DFT results

triclinic C10H8Cl2CuN2 (space group P-1) | r2SCAN+rVV10 | C45 3.1 GPa | C46 2.7 GPa | C56 0.7 GPa